According to HSE06 hybrid DFT, Ag(Zn)-Na(Zn) in ZnO (charge -1, spin 1/2, about Cs symmetry, nucleus: Zn with 4 O at 1.92 to 1.97 Å, 3.27 Å from the atom with the most spin, mean of 2 alike) (remark: sensitive to the k-mesh) has a quadrupole coupling constant of ⁶⁷Zn of -6.78 MHz, a quadrupole asymmetry parameter of 0.75, an atomic spin population (Voronoi partitioning) of 0.002 electrons, a local s-channel spin population (PAW-sphere projection) of -0.002 electrons, a PAW-sphere p spin population of the atom of -0.002 electrons and an integrated d spin density inside the atomic PAW sphere of 0.006 electrons.